formula	case	method	r(Cl···H) of the scissile bond in the transition structure [Å]	imaginary frequency of the transition state (magnitude, rigid slab) [cm⁻¹]	net charge on the adsorbate at the saddle point (Bader partitioning) [e]	zero-point energy correction to the forward activation energy [eV]
elementary step HCl* → Cl* + H* on the (110) surface of RhAl terminated by both Al and Rh, pre-covered with 6.9 Cl per nm²	1.01 nm² cell	rev-vdW-DF2	1.50	356	-0.28	-0.07